elementary step CpH* → (Cp)* + H* over Ru(0001) by r2SCAN+rVV10//rev-vdW-DF2 (remark: not checked against measurements) → reaction energy (each species adsorbed separately) -0.73 eV
F on O's site in amorphous In-Ga-Zn oxide (In:Ga:Zn = 4:2:3), at an O site originally bonded to Zn at 1.92 Å, Zn at 1.99 Å, Zn at 2.00 Å, In at 2.17 Å, Fermi level at the conduction band minimum, against ½F2 and ½O2 by DFT (r2SCAN) (remark: a learned potential made the glass; not checked against measurements; one site in one model) → formation energy (charge +1) -1.25 eV
ZnInGaO4 (R3m), Ir on Ga's site by DD-RSH-CAM → zero phonon line (hole capture at charge 0) 2.72 eV, relaxation energy (hole capture at charge 0) 0.88 eV, mean phonon energy (hole capture at charge 0) 75 meV, lower bound on the Huang Rhys factor (hole capture at charge 0) 11.8, classical barrier to nonradiative capture (hole capture at charge 0) 0.97 eV, emission peak if radiative (hole capture at charge 0) 1.84 eV
amorphous In-Zn oxide (In:Zn = 1:3), O atom (neighbours Zn at 1.97 Å (which has 4 O), Zn at 1.98 Å (4 O), In at 2.09 Å (5 O), Zn at 2.37 Å (4 O); 2.52 Å from the defect) at an O vacancy holding one H (charge +1; as H on metal; the missing O was bonded to 1 In and 3 Zn; nearest metals Zn at 1.9 Å, Zn at 2.0 Å, In at 2.3 Å, Zn at 2.4 Å and Zn at 3.1 Å) by DFT (r2SCAN) (remark: such values missed their lab check; a learned potential made the glass) → quadrupole coupling C_Q of ¹⁷O 3.88 MHz, field-gradient asymmetry η 0.67
4H-SiC (P63mc), B on C's site next to a vacancy of C, in the lowest form on its migration path by hybrid DFT (HSE06) (remark: a rival form or path lies close; not checked against measurements) → relaxation volume (charge -1, Fermi level at the valence band top) 2.6 Å³, relaxation volume (charge -1, Fermi level at the conduction band bottom) 2.2 Å³
am-Al₂O₃ with a surface F concentration of 7.2 at./nm², Hf atom (in Cl3Hf; bonded to 3 Cl, and to 2 F and O of the surface) of reacted HfCl4 (split into Cl3Hf (on F and O) and Cl (on Al)), coverage 0.90 per nm² by r2SCAN+rVV10 (remark: one small patch, and a learned potential made the glass; the surface is metastable, as it has a lower form; other products may be lower) → shortest bond length Hf-Cl 2.32 Å, longest bond length Hf-Cl 2.33 Å, shortest bond length Hf-F (to the surface) 2.20 Å, longest bond length Hf-F (to the surface) 2.26 Å, bond length Hf-O (to the surface) 2.24 Å, height above the adsorbate-free surface's top heavy atom 0.4 Å
clean Si(100)-p(2×2) surface with asymmetric dimers, C atom (bonded to H, 2 C and Zr; one of 5 alike) of intact adsorbed ZrCp(NMe2)3, coverage 0.85 per nm² by HSE06 ΔSCF on r2SCAN+rVV10 geometries (remark: not checked against measurements; partly dissociated, with a bond stretched by over 18%; less sure, as electrons probably drifted into a level that the hole pulls down) → core-level C 1s binding-energy shift (relative to C bonded to H, 2 C and Zr in gaseous ZrCp(NMe2)3) 0.48 eV
near-interfacial V_O in an amorphous HfO₂/SiO₂ bilayer, both layers amorphous, 5.4 Å into the amorphous SiO2 from interface 1, total charge 0, reaction: Si-Si + H2 → Si-H + H-Si by r2SCAN+rVV10 + transition-state theory with a kT/h prefactor (remark: one path at one site in one model; not checked against measurements) → log10 of the zero-point-corrected forward rate per second (at 125 °C) -29.6, log10 of the zero-point-corrected forward rate per second (at 400 °C) -12.0
amorphous HfO₂ with 6.7 OH/nm², HfCl4 adsorbed on a full inhibitor layer of butanethiol (bound by BuSH + OH* → C4H9S* + H2O; 3.3 per nm²), less one molecule per cell,, 1.19 nm² cell by optB88-vdW//r2SCAN+rVV10 (remark: not checked against measurements; one patch of a glass that a learned potential made) → molecular adsorption energy (negative if bound) -1.71 eV
the gas-phase dissociation ZrCl3(NC4H8) → ZrCl3 + NC4H8, ligand: pyrrolidino by ωB97M-V//ωB97X-D3(BJ) (remark: not checked against measurements) → bond dissociation energy at 0 K 3.79 eV
β-Si₃N₄(0001) surface with 6.0 OH/nm² and 6.0 NH/nm², ordered monolayer of the aminosilane C22H49NSi (O-H* + R-SiMe2(NMe2) → O-SiMe2R* + HNMe2, R = octadecyl), 2 molecules per nm², 1 per cell by r2SCAN+rVV10 on rev-vdW-DF2 geometries (remark: not checked against measurements) → reaction energy per molecule (from the uncoated surface and the gas, negative if favourable) -2.17 eV
Mn segregated at the Σ9 (221)[11̄0] symmetric tilt grain boundary in fcc Cu, one solute atom per 0.77 nm² by RPBE (remark: the same calculation in r2SCAN missed its lab check) → segregation energy from a substitutional site in bulk Cu (negative if bound) (most stable site) -0.04 eV
non-crystalline In–Ga–Zn oxide with [In]:[Ga]:[Zn] = 10:1:1, H atom (of a hydroxyl; nearest O at 0.974 and 2.41 Å; its O has In at 2.29 Å (which has 6 O), In at 2.34 Å (6 O), In at 2.43 Å (6 O)) at interstitial H (charge +1; as a hydroxyl; nearest metals In at 2.6 Å, In at 2.7 Å, In at 2.7 Å, Ga at 2.9 Å and In at 3.0 Å) by LAK on r2SCAN geometries (remark: such values missed their lab check, which had only other elements; a learned potential made the glass) → quadrupole coupling C_Q of ²H 0.275 MHz, field-gradient asymmetry η 0.05
amorphous SiO₂ with 4.1 OH/nm², (2,4-dimethylpentadienyl)(ethylcyclopentadienyl)ruthenium adsorbed on a full inhibitor layer of trimethoxy(propyl)silane (bound by Si(nPr)(OMe)3 + H* → SiC5H13O2* + CH4O; 2.8 per nm²), 1.45 nm² cell, gas at 10 Pa by transition-state theory on ωB97M-V//r2SCAN+rVV10 (remark: not checked against measurements; one patch of a glass that a learned potential made; the slab has a lower form; with estimated vibrations) → log10 of the equilibrium fractional coverage by the intact molecule, ignoring reactions (250 °C) -8.6
Mo/O/Mo sandwich with bcc (001) leads and an O coverage of 15.1 atoms/nm², listed from the bottom up, close-packed rows parallel by RPBE (remark: the same calculation in r2SCAN missed its lab check; an idealized interface; a lower structure may exist) → work of separation (at the weakest cut) 1.58 J/m²
wurtzite-structure AlN containing 25 at.% beryllium and 25 at.% titanium relative to total cations, stress-free, one quasi-random Al24Be12Ti12N48 cell by DFT (PBEsol) (remark: not checked against measurements) → lattice constant a 3.129 Å, lattice constant c 4.744 Å
cassiterite (tin dioxide), S_O defect, charge 0, atom: O with 3 Sn at 1.94 to 2.04 Å, 4.2 Å from the defect by r2SCAN ΔSCF (remark: such values missed their lab check) → core-level O 1s binding-energy shift (relative to the perfect crystal) 0.46 eV, initial-state part of the O 1s shift (relative to the perfect crystal) 0.30 eV, final-state (screening) part of the O 1s shift (relative to the perfect crystal) 0.16 eV
gallium(III) oxide (C2/m), cleavage fracture on (001) planes, β-gallia-type structure, axes b < c < a, β = 104° by DFT (r2SCAN) (remark: this method missed its lab check; may depend on the slab's thickness; leaves out plastic flow and lattice trapping) → Griffith mode-I fracture toughness (lowest over the crack front's directions) 0.80 MPa m^0.5, Griffith mode-I fracture toughness (highest over the crack front's directions) 0.83 MPa m^0.5
single Al adatom at a step along the close-packed direction of Al(100) by r2SCAN+rVV10 (remark: this method missed its lab check on metal adatoms) → adsorption energy at the step's foot, from the free atom (negative if bound) -3.482 eV
a-SiCN:H (39 at.% H, Si₃₆N₂₂C₂₈H₅₄), reaction Si-N + H2S → Si-SH + H-N of one molecule with one Si-N bond, mean over 3 typical bonds by rev-vdW-DF2 on r2SCAN+rVV10 geometries (remark: barely checked against measurements; the glass is a bond-switching model; probably about 0.2 eV too low, to judge by coupled cluster on molecules; many such bonds gave no path; at some sites the attacked bond doesn't fully break) → activation barrier (from the molecule's lowest state beside the bond) 1.67 eV
Ni(111) slab, initially bare, with Cl surface coverage of 9.6 atoms per square nanometre, reaction HCl(g) → Cl(surface) + 1/2 H2(g), 0.62 nm² cell by rev-vdW-DF2//r2SCAN+rVV10 (remark: r2SCAN+rVV10 missed its lab check) → mean reaction energy (from zero up to this coverage) -0.78 eV
Ge•(Si₂Ge) dangling bond near the relaxed Si₀.₅Ge₀.₅(001)/SiO₂ boundary, 0.5 Å into the Si0.5Ge0.5 from interface 2, total charge 0, reaction: Ge• + H2 → Ge-H + H by RPBE (remark: one path at one site in one model; the released atom ends up bonded, not free; more than one step, with one saddle converged; the same calculation in HSE06 missed its lab check) → energy of the transition state relative to the neutral dangling bond alone and H2 in the gas 1.85 eV
clean RuAl(110) surface, F atom (in F4W; bonded to W, and to Ru of the surface) of reacted WF6 (split into F4W (on Al and Ru) and 2 × F (on Al and Ru)), coverage 1.00 per nm² by r2SCAN ΔSCF on r2SCAN+rVV10 geometries (remark: not checked against measurements; other products may be lower) → core-level F 1s binding-energy shift (relative to F bonded to W in gaseous WF6, after adding the adsorbate-free surface's work function) -3.88 eV, initial-state part of the F 1s shift (relative to F bonded to W in gaseous WF6, after adding the adsorbate-free surface's work function) -0.96 eV, final-state (screening) part of the F 1s shift (relative to F bonded to W in gaseous WF6, after adding the adsorbate-free surface's work function) -2.92 eV
baddeleyite (zirconium dioxide), Ru_Zr defect, net spin 3 μB at charge +1 and 2 μB at charge 0 by hybrid DFT (HSE06) (remark: such barriers missed their lab check, and real ones can be far lower) → Marcus capture barrier (electron capture at charge +1) 1.95 eV
HfO₂ in the polar orthorhombic Pca2_1 structure doped with Sn at 3.12% of cation sites and containing uncompensated O vacancies at 1.56% of O sites, stress-free, one quasi-random Hf31SnO63 cell, uniform polarization reversal with oxygen crossing the cation planes, through Pbcm by r2SCAN+rVV10 (remark: not checked against measurements) → switching barrier 156.4 meV per formula unit, energy of the reversed state relative to the start, with the dopants left in place 0.0 meV per formula unit, spontaneous polarization (half the charge switched along c) 67.5 μC/cm²
bixbyite indium(III) oxide (Ia3̄), Alᵢ defect, in the growth that favours it most, with chemical potentials relative to the elements of -3.66 eV for Al by r2SCAN with HSE06 band edges + a hydrogenic model with r2SCAN's band mass (remark: a lower state may be missing; not checked against measurements) → formation energy with Fermi level at valence band top (charge +2) -2.56 eV, formation energy with Fermi level at valence band top (charge +1) -0.06 eV, formation energy with Fermi level at valence band top (charge 0) 2.52 eV
gas-phase dissociative ionization e⁻ + In(EtCp)Me → InMe + EtCp⁺ + 2 e⁻ by r2SCAN-D4//ωB97X-D3(BJ) (remark: not checked against measurements; a ground state's spin is unsure) → thermochemical threshold energy at 0 K 8.96 eV
amorphous In-Ga oxide (In:Ga = 1:1), Ga atom (bonded to 5 O at 1.85 to 2.34 Å), defect-free, quenched sample 2 by DFT (r2SCAN) (remark: such values missed their lab check; a learned potential made the glass) → quadrupole coupling C_Q of ⁷¹Ga 13.5 MHz, field-gradient asymmetry η 0.86
CoCp2 adsorbed on Co(0001) by RPBE//rev-vdW-DF2 (remark: the same calculation in rev-vdW-DF2 missed its lab check) → adsorption energy (negative if bound) -0.13 eV, formation energy (against Co(s), CH4(g) and H2(g)) 13.45 eV
bilayer of a-HfO₂ on top of a-InGa₃Zn₂O₈, In atom (bonded to 5 O at 2.04 to 2.19 Å; 3.1 Å from the defect's centre; 3.4 Å into the amorphous InGa3Zn2O8 from the interface) at C on O's site with added H (charge +4; spin moment 1 μB; 1.0 Å into the amorphous InGa3Zn2O8 from the interface) in a stack by PBEsol ΔSCF on HSE06 geometries (remark: atoms' shifts narrowly missed their lab check; one small model of the interface; includes a wider rearrangement of the stack; atoms move off their sites; a lower structure may be missing) → initial-state part of the In 3d shift (relative to the mean line inside the amorphous InGa3Zn2O8 without the defect) 0.54 eV, final-state (screening) part of the In 3d shift (relative to the mean line inside the amorphous InGa3Zn2O8 without the defect) -0.11 eV
rutile TiO₂ with 2 Al_Ti and 1 V_O per 24-f.u. cell, lowest arrangement found, stress-free, space group Amm2, the ideal rutile cell's axes a ≤ b, single domain at 0 K and fixed strain by DFT (LDA) (remark: the same calculation in r2SCAN+rVV10 missed its lab check; functionals disagree on whether it's polar; the cell is polar, so this may be a frozen ferroelectric's response; undoped rutile TiO2 comes out much too soft) → permittivity between fields of ±1 MV/cm (along c) 195, polarization induced by 1 MV/cm (along c) 17.22 μC/cm², energy density stored at 1 MV/cm (along c) 7.32 J/cm³
Hf₀.₅Zr₀.₅O₂:Tb (Pca2₁, 12.5% cation-site substitution, 3.12% of O sites vacant for charge balance), stress-free, one quasi-random Hf14Zr14Tb4O62 cell, single domain, axis 1 the long one and 3 along the polarization as counted from fluorite by DFT (LDA) (remark: not checked against measurements; functionals disagree widely) → piezoelectric constant d33 -2.1 pm/V, piezoelectric constant d33,f of a clamped film (along c) -2.14 pm/V